{"compound": "diamond cubic Si", "system": "Sn_{Si}–Hᵢ, net spin 0 μB at charge +1 and 1 μB at charge 0, in a metastable form at charge 0", "method": "HISS", "remark": "one charge is never the lowest (negative U); this method missed its lab check", "donor level (+1/0) above Ev [eV]": 1.32, "donor level (+1/0) below Ec [eV]": 0.11}